crystal	symmetry	case	functional	remark	result
2H-MoSe2	#194	Li_{i} center	DD-RSH-CAM + a hydrogenic model with r2SCAN's band mass	a lower state may be missing; this method missed its lab check	(0/+) charge transition level above the VBM 1.33 eV; (0/+) charge transition level below the CBM 0.05 eV
quartz (SiO2)	#154	P_{Si}-V_{Si}, net magnetization 2 μB (q = +1), 1 μB (q = 0)	DD-r2SCAN	-	(0/+) charge transition level above the VBM 4.16 eV; (0/+) charge transition level below the CBM 6.42 eV
GaAlSb2	P-4m2	As on Al's site, an ordered alloy	G₀W₀@r2SCAN + r2SCAN+rVV10 relaxation energies	a charge may not be stable; spin-orbit coupling matters here, and is left out; not converged with the cell's size; not checked against measurements	(+/2+) charge transition level above the VBM 0.26 eV
Al3 Ga1 P4	#215	Nb_{Ga} center, alloy with ordered site occupancies	HSE06 hybrid DFT	less sure for a partly filled d or f shell	(0/+) charge transition level above the VBM 0.90 eV; (0/+) charge transition level below the CBM 1.40 eV
rhombohedral YOF	-	Rh_{Y} center	G₀W₀@r2SCAN + r2SCAN relaxation energies	less sure for a partly filled d or f shell; the carriers may be the host's own; a charge may not be stable; the host's gap may be too narrow; not converged with the cell's size; not checked against measurements	(3-/2-) charge transition level above the VBM 6.36 eV
cubic ZnSe	-	Ge_{Zn} center, net magnetization 0 μB (q = +2), 1 μB (q = +1)	HISS	this method missed its lab check	(+/2+) charge transition level above the VBM 1.42 eV; (+/2+) charge transition level below the CBM 1.44 eV
Al1 As8 Ga7	#216	P_{Ga} center, ordered alloy, Wyckoff position 4a, coordinated by 4 As at an average distance of 2.46 Å	G₀W₀@r2SCAN + r2SCAN relaxation energies	spin-orbit coupling matters here, and is left out; not converged with the cell's size; not checked against measurements	(+/2+) charge transition level above the VBM 0.72 eV; (0/+) charge transition level above the VBM 1.02 eV
Hf1 O4 Zr1	#65	Re_{Zr} center	r2SCAN with HSE06 band edges	spin-orbit coupling matters here, and is left out; less sure for a partly filled d or f shell; the host's gap may be too narrow	(-/0) charge transition level above the VBM 4.19 eV; (-/0) charge transition level below the CBM 1.11 eV; (2-/-) charge transition level above the VBM 4.63 eV; (2-/-) charge transition level below the CBM 0.67 eV
bixbyite In2O3	#206	Mo_{In}-V_{In}, In sites with 6 O ligands, mean bond length 2.19 Å, and 6 O ligands, mean bond length 2.19 Å, net spin moment 1 μB when the charge is +3 and 0 μB when it is +2	HSE06 hybrid DFT	one charge is never the lowest (negative U)	(2+/3+) charge transition level above the VBM 1.41 eV; (2+/3+) charge transition level below the CBM 1.19 eV
zinc-blende GaAs	-	O_{As}-V_{As}, total spin moment of 0 μB in the +2 charge state and 1 μB in the +1 charge state, with a metastable structure in the +2 charge state	DD-r2SCAN	one charge is never the lowest (negative U)	(+/2+) charge transition level above the VBM 0.41 eV; (+/2+) charge transition level below the CBM 0.94 eV
Ge4SeS3	P-1	B on Ge's site, an ordered alloy, on the 2i site with 2 S + 1 Se neighbours at a mean 2.47 Å	G₀W₀@r2SCAN + r2SCAN+rVV10 relaxation energies	a lower state may be missing; not converged with the cell's size; not checked against measurements	(-/+) charge transition level above the VBM 1.20 eV
an adatom of Pt on free-standing monolayer 1T-ZrS2	-	-	r2SCAN+rVV10 + SOC	at one charge the adatom has sunk in, nearly as a split interstitial; such values missed their lab check	(0/2+) charge transition level above the VBM 0.05 eV; (0/2+) charge transition level below the CBM 1.44 eV; defect level ε(+2/0) with respect to the vacuum level -6.71 eV
hexagonal La2O3	P-3m1	Ag on La's site	r2SCAN with HSE06 band edges	less sure for a partly filled d or f shell; r2SCAN misplaces the host's 4f levels; a lower state may be missing; the host's gap may be too narrow	(4-/2-) charge transition level above the VBM 4.54 eV; (4-/2-) charge transition level below the CBM 0.74 eV
antimonselite (Sb2Se3)	-	vanadium replacing Sb, 4c Wyckoff site, 5 Se neighbors, mean distance 2.84 Å	r2SCAN+rVV10 with HSE06 band edges	less sure for a partly filled d or f shell; a charge may not be stable; this method missed its lab check	(+/2+) charge transition level above the VBM 0.28 eV; (+/2+) charge transition level below the CBM 1.13 eV
4H-SiC	-	Ga_{Si}-V_{Si}, hh configuration (hexagonal Si site + hexagonal Si site), total magnetic moment 2 μB for q = -1 and 3 μB for q = -2	HISS	the same atoms are lower as another defect; the spin is unsure; may be a broken-symmetry spin state; the pair isn't bound at some charges; this method missed its lab check	(2-/-) charge transition level above the VBM 2.21 eV; (2-/-) charge transition level below the CBM 1.47 eV
a-Ga-Zn-O (Ga:Zn = 1:1) containing an O_i defect	-	site that relaxes to a peroxide ion in charge state 0, with one O bonded to Ga at 1.98 Å and Zn at 2.15 Å and the second O to Ga at 1.92 Å and Zn at 1.98 and 2.15 Å	r2SCAN meta-GGA	a learned potential made the glass; not checked against measurements, and a related check on crystals missed; a single hole may be bound too weakly; one site in one model	(2-/-) charge transition level above the VBM 0.55 eV
CuAu-ordered GaAlAs2	P-4m2	Re on Ga's site, an ordered alloy	r2SCAN with HSE06 band edges	spin-orbit coupling matters here, and is left out; less sure for a partly filled d or f shell; a charge may not be stable	(+/2+) charge transition level above the VBM 0.13 eV; (+/2+) charge transition level below the CBM 1.72 eV; (-/0) charge transition level above the VBM 1.76 eV; (-/0) charge transition level below the CBM 0.09 eV
corundum (Al2O3)	-	S_{O} center	DD-RSH-CAM	the host's gap may be too wide	(4+/5+) charge transition level above the VBM 2.36 eV; (4+/5+) charge transition level below the CBM 7.63 eV; (0/4+) charge transition level above the VBM 3.35 eV; (0/4+) charge transition level below the CBM 6.64 eV
galena (PbS)	Fm-3m	interstitial F	r2SCAN+rVV10 with HSE06 band edges + a hydrogenic model with r2SCAN's band mass	a lower state may be missing; spin-orbit coupling matters here, and is left out; this method missed its lab check	(-/0) charge transition level above the VBM 0.00 eV; (-/0) charge transition level below the CBM 0.80 eV
beta-Ga2O3	#12	F_{O}-V_{Ga}, mean bond lengths 1.84 Å to the 4 O neighbours of the Ga site and 1.91 Å to the 3 Ga neighbours of the O site, net magnetization 1 μB at charge -1 and 0 μB at charge -2, metastable configuration of charge -2	r2SCAN meta-GGA	this method missed its lab check	(2-/-) charge transition level above the VBM 1.38 eV; (2-/-) charge transition level below the CBM 1.65 eV
monoclinic ZrO2	-	La_{Zr}-N_{O}, lowest-energy configuration for each charge state	HSE06 hybrid DFT	not checked against measurements	(+/3+) charge transition level above the VBM 1.65 eV; pressure coefficient of ε(+3/+1) − E_V -12 meV/GPa; rate of change with pressure of E_C − E_T for the (+3/+1) level 8 meV/GPa
zircon-type ZrSiO4	-	S_{O} center	HSE06 hybrid DFT	the host's gap may be too narrow	(2+/4+) charge transition level above the VBM 1.46 eV; (2+/4+) charge transition level below the CBM 5.00 eV; (0/2+) charge transition level above the VBM 1.78 eV; (0/2+) charge transition level below the CBM 4.68 eV
wurtzite ZnO	#186	Sn_{Zn}-H_{i}, total spin moment of 0 μB in the +3 charge state and 1 μB in the +2 charge state, with a metastable structure in the +3 charge state	HSE06 hybrid DFT	one charge is never the lowest (negative U); the pair isn't bound at some charges	(2+/3+) charge transition level above the VBM 1.66 eV; (2+/3+) charge transition level below the CBM 0.88 eV
Al3 As4 In1	#215	Co_{i} center, alloy with ordered site occupancies	r2SCAN with HSE06 band edges	a lower state may be missing; less sure for a partly filled d or f shell	(0/+) charge transition level above the VBM 1.60 eV; (0/+) charge transition level below the CBM 0.55 eV; (-/0) charge transition level above the VBM 2.00 eV; (-/0) charge transition level below the CBM 0.15 eV